Task: estimate the DFT (r2SCAN) result for Rh3In5SiTe(100) surface (#42) (remark: on the Rh2Te side of (100), C next to Rh, O to In and Si).
Answer: r²SCAN barrier height ΔE‡ for dissociating adsorbed CO2 0.14 eV and r2SCAN dissociative adsorption energy of CO2 (adjacent fragments) -1.36 eV

Task: estimate the DFT (r2SCAN) result for the (001) surface plane of magnesium nickel indium nitride (MgNi8In3N2) (#10) (remark: on (001), C next to Ni, O to Mg and Ni).
Answer: r²SCAN barrier height ΔE‡ for dissociating adsorbed CO2 0.38 eV

Task: estimate the DFT (r2SCAN) result for the (20-1) surface plane of Fe-Sn compound Fe3Sn4 (#12) (remark: on (20−1), C next to Fe, O to Sn).
Answer: r²SCAN barrier height ΔE‡ for dissociating adsorbed CO2 1.53 eV, energy barrier for dissociating gaseous CO2 on the surface (r²SCAN) 1.45 eV and transition-state energy E_TS for dissociative adsorption of CO2 (r²SCAN) 1.45 eV

Task: estimate the DFT (r2SCAN) result for NaNi17CuIn36Sn5(010) surface (#1) (remark: on the NaIn3 side of (010), C next to Ni, O to In and Na).
Answer: r²SCAN barrier height ΔE‡ for dissociating adsorbed CO2 0.72 eV, energy barrier for dissociating gaseous CO2 on the surface (r²SCAN) 0.21 eV, r2SCAN dissociative adsorption energy of CO2 (adjacent fragments) -0.67 eV and transition-state energy E_TS for dissociative adsorption of CO2 (r²SCAN) 0.21 eV